A Ni dopant on an Ag site (NiAg) (site 2 of 2) in Ag2GaBO4 (I-4) (25% Ni-doped) was studied in PBEsol+SOC, where its cell spin magnetic moment equals 1.045 Bohr magnetons, its largest single-site spin moment (m_max) equals 0.987 Bohr magnetons and its max. abs. orbital moment on a single atom equals 0.218 Bohr magnetons. Sn substituting for Sb in Ba2SbTe5 (I4mm) (1 in 4) was studied in DFT (r2SCAN) (remark: doubtful), where its energy of substitution equals -0.23 eV. Within BEEF-vdW, the (100) facet of SrPdCuGe2 (I-4m2) (4.3 Å thick film) is found to have a WF of 3.75 eV. Within DFT-LDA, a Pt dopant on a Ni site (PtNi) (site 3 of 3) in Fe6CoNi3 (P4mm) (16.7% Pt-doped) is found to have a density of states within about 0.4 eV of the Fermi energy of 1.279 states/eV per atom, a near-EF spin polarization of -16.67 %, a cell spin magnetic moment of 36.6 Bohr magnetons and a largest single-site spin moment (m_max) of 2.604 Bohr magnetons. Within PET-MAD-S 1.6 (machine-learned potential), the neutral S vacancy (VS) (site 5 of 5) in TaW3S5Se3 (Pm) (24-atom cell, μi = μi(pure element)) (remark: doubtful: it includes the strain energy of another functional's geometry) is found to have an E_form of 3.48 eV. A neutral Mn-on-Se antisite in MnNiSe2O8 (P-3m1) (36-atom cell) was studied in r2SCAN0 (remark: not the ground state; doubtful), where its largest single-site spin moment (m_max) equals 4.652 Bohr magnetons. Within DFT (r2SCAN), Mg4Pd6BiSb (C2/m) is found to have a mean bond length at the Sb site for 8-fold coordination of 2.762 angstrom and a mean bond length at the Bi site for 8-fold coordination of 2.882 angstrom. A Cl dopant on a S site (ClS) in La8P3NS3 (R-3m) (sublattice concentration 1/6) was studied in DFT (PBEsol), where its energy of substitution equals 0.53 eV.